First-principles data

orthorhombic YFBr2 in Immm, no. 71, 2D slab, 2-layer stack by vdW-DF2 => ionization energy 7.68 eV
monoclinic NaInSi2O6(001) surface in C2/c, no. 15, 10.3 Å thick by HSE06 => ionization energy 6.74 eV
rhombohedral SrBiO3(11-20) surface in R-3, no. 148, 6.1 Å thick by r²SCAN+D3(BJ)-ATM => ionization energy 5.50 eV
tetragonal AgCl(110) surface in P42/mnm, no. 136, 17.5 Å thick by HISS (remark: doubtful: the cells may differ in a second way, such as a distortion that only some of them made, so their differences needn't come from the stated change) => ionization energy 7.85 eV; vs experimental value: AgCl (Fm-3m): ionisation energy 6 eV (photoemission threshold)